First-principles data

1. wurtzite aluminum nitride in P6$_3$mc, no. 186, point defect Sb$_{N}$, charge +1, spin 1/2, about C3v symmetry, nucleus: N with 4 Al at 1.87 to 1.92 Å, 3.29 Å from the atom with the most spin, mean of 3 alike: HSE06 ¹⁴N A-tensor eigenvalue of smallest magnitude 4.25 MHz, ¹⁴N A-tensor eigenvalue of intermediate magnitude 4.31 MHz, A(¹⁴N) principal value (largest in magnitude) 10.2 MHz, core polarisation term of the ¹⁴N isotropic HFCC -1.86 MHz